* GaPdRh [I4mm], Rh_Ga⁰ defect, simulation box of 27 atoms: DFT-r2SCAN largest shift of a host atom 0.130 Å
* AlNb4GeC2 [P-6m2], Ar_i⁰ defect, simulation box of 32 atoms: DFT-r2SCAN largest shift of a host atom 1.323 Å
* Ta2SrNaO6 [Cmmm], H_i⁰ defect, simulation box of 30 atoms: DFT-r2SCAN largest shift of a host atom 0.537 Å
* W2Nb2STe7 [P3m1], Te_i⁰ defect, simulation box of 36 atoms: r2SCAN+rVV10 (remark: doubtful: the cell, or its vacuum, may be too small for this result) largest shift of a host atom 2.139 Å
* TaScBa2O6 [P4/mmm], O_i⁰ defect, simulation box of 40 atoms: DFT-r2SCAN largest shift of a host atom 0.702 Å
* InScYN3 [P2/m], N_i⁰ defect, simulation box of 24 atoms: DFT-r2SCAN largest shift of a host atom 0.618 Å
* PdLiKCl6 [P312], Ar_i⁰ defect, simulation box of 27 atoms: DFT-r2SCAN largest shift of a host atom 0.363 Å
* SnGa3Zn4La2 [P-4m2], B_i⁰ defect, simulation box of 30 atoms: DFT-r2SCAN largest shift of a host atom 0.442 Å
* AlGaSb2 [C222], H_i⁰ defect, simulation box of 24 atoms: DFT-r2SCAN largest shift of a host atom 0.546 Å
* InAl5P6 [C222], neutral Cu interstitial, 24-atom cell: DFT-r2SCAN largest shift of a host atom 0.065 Å
* Ag5PdBa6 [C2/m], Pd_i⁰ defect, simulation box of 36 atoms: DFT-r2SCAN largest shift of a host atom 0.731 Å
* Al7InN8 [Cm], In_i⁰ defect, simulation box of 32 atoms: DFT-r2SCAN largest shift of a host atom 1.194 Å